DFT results

Within DFT (PBEsol), a (110) superlattice of perovskite CaTiO3 and CaHfO3 (1 and 1 cation planes in turn, stress-free) (remark: not checked against measurements) is found to have an energy relative to 0.5 perovskite CaTiO3 + 0.5 perovskite CaHfO3 of 74.8 meV per formula unit.